compound; symmetry; system; functional; result
Al₃P₂Sb; I4̄m2; Si_Al defect (next to 2 P and 2 Sb), 1-in-15 replacement; r2SCAN; "lattice constant a 4.012 Å; lattice constant c 17.14 Å; mean distance from the doped site to its 4 nearest neighbours 2.436 Å; change in volume per atom -0.991 %"
Pt₂NiCu₃; I4₁/amd; -; r2SCAN+rVV10; calculated band gap 0.00 eV